DFT results

We ran PBEsol on zirconium monogermanide (Cm) (under an applied pressure of 3 GPa) and found that its electronic density of states near the Fermi level (within about 0.2 eV) is 0.527 states/eV per atom.
We ran OFR2 on Y<sub>3</sub>Mg (Pm-3m) (lattice parameters set to Y<sub>3</sub>Al values) and found that its electronic density of states near the Fermi level (within about 0.2 eV) is 1.478 states/eV per atom and its mean magnitude of the group velocity on the Fermi surface is 2.285 10⁵ m/s.